orthorhombic strontium platinum oxide Sr2PtO3 in Immm, free carriers (electrons)
functional: HSE06 + spin-orbit coupling
absolute Seebeck coefficient S(T = 900 K) at doping level N = 1e+18 cm⁻³: -712 uV/K
absolute Seebeck coefficient S(T = 900 K) at doping level N = 1e+19 cm⁻³: -514 uV/K
absolute Seebeck coefficient S(T = 900 K) at doping level N = 1e+20 cm⁻³: -316 uV/K
absolute Seebeck coefficient S(T = 900 K) at doping level N = 1e+21 cm⁻³: -120 uV/K

triclinic bismuth magnesium fluoride Bi2MgF12 in P-1, free carriers (electrons)
functional: HSE06 + spin-orbit coupling
absolute Seebeck coefficient S(T = 900 K) at doping level N = 1e+18 cm⁻³: -632 uV/K
absolute Seebeck coefficient S(T = 900 K) at doping level N = 1e+19 cm⁻³: -434 uV/K
absolute Seebeck coefficient S(T = 900 K) at doping level N = 1e+20 cm⁻³: -241 uV/K
absolute Seebeck coefficient S(T = 900 K) at doping level N = 1e+21 cm⁻³: -81 uV/K